DFT results

Within r2SCAN with half a core hole, an O atom (neighbours Ga at 1.82 Å (which has 4 O), Ga at 1.85 Å (4 O), In at 2.29 Å (5 O)) in low-density non-crystalline InGaZnO$_4$ (mass density 5.24 g/cm³) (defect-free, quenched sample 3, 1 eV broadening, energy scale calibrated to ZnO's measured peak) (remark: not checked against measurements; a learned potential made the glass) is found to have an oxygen K-edge photoabsorption cross section at peak 1 of 3 of 0.88 Mb, an O K-edge absorption cross section at the 2nd of 3 peaks of 1.18 Mb and an O K-edge absorption cross section at the 3rd of 3 peaks of 0.43 Mb.